Simulation summary

Compound  Space group  Case  Functional  Remark  ¹⁷O isotropic hyperfine coupling constant [MHz]  Anisotropic part b of the ¹⁷O hyperfine interaction (A∥ = a_iso + 2b) [MHz]  ¹⁷O CQ [MHz]  Site spin magnetisation (Voronoi-cell integration) [electrons]
B1 MgO  -  fluorine-vacancy pair (F_O–V_Mg), charge +2, spin 3/2, about C2v symmetry, nucleus: O with 5 Mg at 2.06 to 2.08 Å, 3.01 Å from the atom with the most spin, mean of 2 alike  PBEsol on HSE06 geometries  HSE06, which gave the structure, may spread the hole too far  -4.18  -7.45  -1.84  0.223
HfZrO4  Pc  Ga on Hf's site next to N on O's site, polar orthorhombic phase, Hf and Zr in alternate (001) planes, charge +3, spin 1/2, on the O site with 1 Hf and 2 Zr at a mean 2.11 Å, about C1 symmetry, nucleus: O with 1 N at 1.30 Å, 1 Zr at 2.20 Å and 1 Hf at 2.42 Å, 1.3 Å from the atom with the most spin  PBEsol on HSE06 geometries  -  -14.1  -44.0  -10.6  0.258